Computed values

Sr₅As₄ (space group Cmce, No. 64), at 300 K / r2SCAN+rVV10 / κ_ph ∥ a: 1.5 W/(m·K) / κ_L along b: 1.6 W/(m·K) / κ_ph ∥ c: 1.8 W/(m·K)
BaTi(AsO4)2 (space group C2/m), holes / HSE06 + SOC / thermoelectric power at 900 K and a carrier density of 1e+18 cm⁻³: 807 μV K⁻¹ / thermoelectric power at 900 K and a carrier density of 1e+19 cm⁻³: 608 μV K⁻¹ / thermoelectric power at 900 K and a carrier density of 1e+20 cm⁻³: 410 μV K⁻¹ / thermoelectric power at 900 K and a carrier density of 1e+21 cm⁻³: 213 μV K⁻¹
CdI2-type titanium dichloride / HSE06 / optical dielectric constant: 3.44 / refractive index: 1.86 / refractive index anisotropy (Δn): 0.251 / electronic zero-frequency reflectivity R(0): 0.090 / clamped-ion polarisability: 7.38 Å³ per formula unit
LiH (space group Fm-3m) / r²SCAN / average on-site harmonic force constant for lithium: 53 N/m / average on-site harmonic force constant for hydrogen: 49 N/m
yttrium scandate (space group Ibca, No. 73), at 300 K / r²SCAN / cubic anharmonicity of the forces at classical thermal amplitudes as a percentage of the harmonic term: 14 / 100 × τ_4ph⁻¹/τ_total⁻¹ for heat-carrying modes: 2 / percentage of lattice thermal conductivity from wave-like tunnelling: 10
NdP₅ (space group P2₁/m, No. 11), at 300 K / r²SCAN / phonon frequency below which 50% of the heat is carried for a grain size of 100 nm: 72 cm⁻¹ / phonon frequency below which 90% of the heat is carried for a grain size of 100 nm: 163 cm⁻¹
nickel thiocyanate (space group C2/m, No. 12) / r2SCAN+rVV10 / formation energy per atom: 0.1 eV per atom [measured: formation enthalpy 22.8 kcal/mol, or 0.141 eV/atom (298 K)]
ZnBaSi₃O₈ (space group P-1, No. 2), at 300 K / r²SCAN / lattice thermal conductivity (k_L): 1.6 W/(m·K) / monoisotopic lattice thermal conductivity: 1.6 W/(m·K) / κ_ph with boundary scattering for 100 nm grains: 1.4 W/(m·K) / phonon thermal diffusivity D_ph: 0.86 mm²/s / isochoric heat capacity per unit volume: 1.90 MJ/(m³ K) / anharmonic phonon line width in % of frequency (heat-capacity-weighted average): 3.8